crystal	system	theory	r_Al–Cl (bond formed during the reaction) [angstrom]	Mayer bond order (MBO) of the Al–Cl bond created during the reaction
product complex (PC) for the ligand exchange WH2Cl3(g) + AlH3(g) → WH3Cl2(g) + AlH2Cl(g)	doublet	ωB97X-V	2.10	1.18